DFT results

At the PBEsol+DMFT level, MgTaRuIr (space group F-43m) shows a largest paramagnetic-state d-shell local moment at long times of 0.038 μ_B, a largest instantaneous d-shell moment m_inst of 1.406 μ_B and a mass enhancement factor of 1.056.

At the HSE06+D3(BJ) level, TiZrSnS6 (space group Cm) ((001) biaxial strain, ε = +1.6%) shows a computed minimum direct band gap of 1.442 eV, a ΔE vs. the undeformed cell of 3.463 meV atom⁻¹ and an avg. in-plane stress (+ = tension) of 1.607 GPa.

At the MACE-MPA-0 (machine-learned potential) level, MgCdZn2O4 (space group R3m) shows a modulus of rigidity (Hill average) of 31.02 GPa, an E_Hill of 85.00 GPa, an elastic stiffness coefficient c11 of 154.1 GPa, an elastic stiffness coefficient c12 of 85.05 GPa, an elastic stiffness coefficient c13 of 81.42 GPa and an elastic stiffness coefficient c33 of 179.6 GPa.

At the PET-OMat-S+D3(BJ) (machine-learned potential) level, Tl2Ga2Se3Te (space group R3m) (+2.4% biaxial strain in the (0001) plane) (remark: without LO-TO splitting) shows a highest Γ-point phonon frequency of 266 1/cm.

According to DFT-PBEsol, Ba6SnS8 (space group Fm-3m) has a formation energy from the elements of -1.79 eV atom⁻¹.

According to PET-OMat-S (machine-learned potential), IrCu (space group P4mm) has a modulus of rigidity (Hill average) of 96.67 GPa, an E_Hill of 251.9 GPa, an elastic stiffness coefficient c11 of 371.2 GPa, an elastic stiffness coefficient c12 of 150.7 GPa, an elastic stiffness coefficient c13 of 168.0 GPa and an elastic stiffness coefficient c33 of 240.4 GPa.

According to HISS, MgCu2GeTe4 (space group I-42m) (at 2 GPa) has an atomic volume of 27.4 Å³ per atom.

According to optB88-vdW, Cu3TaS4 (space group P-43m) has a formation energy from the elements of -0.67 eV atom⁻¹.

At the DFT-HSE06 level, ordered Ba0.25Sr0.75O (space group Pm-3m) ((001) biaxial strain, ε = +1%) shows a computed band gap of 3.84 eV.

At the DFT-PBEsol level, Cs2NaLuI6 (space group Fm-3m) shows an average high-frequency dielectric constant of 3.736, an orientationally averaged refractive index in the long-wavelength limit of 1.933 and a birefringence (n_e − n_o) of 0.000.

At the RS-DDH level, CuAgSi2N2O2 (space group Pm) shows a computed band gap of 2.71 eV.

According to SCAN, InGa3NP2As (space group Pmm2) ((001) biaxial strain, ε = +1.5%) has a computed minimum direct band gap of 0.207 eV.

According to rev-vdW-DF2, Ta3ZrN4 (space group P-6m2) has a formation energy from the elements of -1.39 eV atom⁻¹.

At the DFT-HSE06 level, LiHfNO (space group Pmmn) (in the LiTiNO lattice) shows a computed band gap of 2.25 eV.

At the DFT-HSE06 level, ScInSe2 (space group P63/mmc) (-1% biaxial strain in the (0001) plane) shows a computed minimum direct band gap of 1.807 eV, a ΔE vs. the undeformed cell of 1.440 meV atom⁻¹ and an avg. in-plane stress (+ = tension) of -0.920 GPa.

According to DFT-PBEsol, SrBiAs (space group Cmcm) has an average DOS within approximately ±0.2 eV of the Fermi level of 0.372 states/eV per atom.